Calculated properties

When the (010) surface of Ru3Ga2Al (space group Cmmm) (6.3 Å film) is calculated with BLYP, the electronic DOS in a window of about ±0.2 eV centered on the Fermi energy is 1.004 states/eV per atom.
We ran EAM (force field) on the (0001) surface of Co3Al4 (space group R-3m) (19.2 Å film) and found that its γ_surf is 2.0 J/m2.
When Pb3MgS2SeTe (space group I4mm) is calculated with r²SCAN, the hole effective mass mh* harmonically averaged over directions is 0.271 mₑ.
When the (10-11) surface plane of Cu4BaP2 (space group R-3m) (3.4 Å film) is calculated with HSE06, the calculated bandgap is 0.0 eV.
When Se substituting for Nb in ferroelectric LiNbO3 (space group R3c) (1 in 8) is calculated with LDA, the net μ_spin per cell is 0.926 μ_B and the largest local spin magnetic moment μ_spin is 0.095 μ_B.
When Ni5Co6Fe (space group Immm) is calculated with MEAM (force field) (remark: without LO-TO splitting), the highest Γ-point phonon frequency is 311 cm⁻¹.
When the (110) surface plane of Sn2ZnAg6 (space group Immm) (11.4 Å film) is calculated with TM (remark: doubtful: it includes the strain energy of another functional's geometry), the γ_surf is 0.7 J/m2.
We ran PBEsol on the (100) surface of NbSn2 (space group I4/mmm) (7.3 Å film) and found that its electronic DOS in a window of about ±0.2 eV centered on the Fermi energy is 0.535 states/eV per atom.
We ran HSE06 on the (010) surface of BaCuCrTe3 (space group P21/m) (6.3 Å film) and found that its largest local spin magnetic moment μ_spin is 3.699 μ_B.
When substitutional Ti on the In site in In4PAs2Sb (space group I-42m) (1 in 16) is calculated with HSE06, the calculated HOMO-LUMO gap is 0.837 eV, the net μ_spin per cell is 1 μ_B and the largest local spin magnetic moment μ_spin is 0.872 μ_B.
We ran LDA on substitutional In on the Sb site in Sn4SbAs2 (space group I-42m) (1 in 5) and found that its substitution energy is -0.2 eV.
We ran MS2 on a 2D sheet of nickel dichloride (space group P6_3mc) (3 layers) and found that its VBM depth below vacuum is 7.1 eV.
When Al8C2S7O (space group Cm) is calculated with AM05 (remark: doubtful: it includes the strain energy of another functional's geometry), the energy of mixing ΔE_mix (reference states: Al4CO4 and Al4CS4, both in space group Cmc21) is 66.88 meV atom⁻¹.
We ran PET-MAD-S 1.6 (machine-learned potential) on Ti4SiGeW2C8 (space group Cm) and found that its formation energy is -0.1 eV per atom.
We ran HISS on substitutional Br on the I site (site 1 of 2) in BiIn2NaI6 (space group R3) (16.7% Br) and found that its calculated largest energy gap near the Fermi level is 2.874 eV and its calculated HOMO-LUMO gap is 2.874 eV.
We ran r²SCAN on the (001) surface of WPd4 (space group I4/m) (9.6 Å film) and found that its mean NN distance is 2.640 Å, its extent of the slab's atomic coordinates along the surface normal is 7.787 Å and its minimum atomic pair distance r_min is 2.554 Å.
When a neutral vacancy on the vanadium sublattice (site 3 of 7) in Mo3V13 (space group Amm2) (32-atom cell) is calculated with r²SCAN+rVV10, the electronic DOS in a window of about ±0.4 eV centered on the Fermi energy is 1.245 states/eV per atom.
We ran PBEsol on substitutional Ge on the C site in CuRbC2 (space group P4_2/mmc) (1 in 16) and found that its substitution energy is 1.9 eV.
We ran r²SCAN on substitutional Nb on the Hf site in Zr7Hf2 (space group P-62m) (1 in 6) and found that its substitution energy is 0.4 eV.
We ran PBEsol on Ta3NbS10 (space group P1) and found that its volume is 20 A^3/atom.
When the (11-20) surface plane of Sr3SSe2 (space group P-3m1) (10.8 Å film) is calculated with HSE06, the mean NN distance is 2.995 Å, the extent of the slab's atomic coordinates along the surface normal is 8.861 Å and the minimum atomic pair distance r_min is 2.913 Å.
When neutral Se on the S site (next to 2 Hf and 1 Ti) in a sheet of TiHf2S4Se2 (27-atom cell) is calculated with HSEsol, the EA is 5.2 eV.
We ran PBEsol on a neutral Sr interstitial in SrCa3Zn (space group Cm) (30-atom cell, from the pure elements) and found that its defect formation enthalpy ΔHf is 0.9 eV.
We ran r²SCAN on substitutional Ti on the Hf site (next to 9 Hf, 1 Pd and 4 Pt) in PdPtHf4 (space group P4/mmm) (2.78% Ti) and found that its cell length a is 3.285 Å, its length of lattice vector c is 10.66 Å, its mean distance between the dopant and its 14 nearest neighbours is 3.092 Å and its ΔV_atom/V_atom is -0.456 %.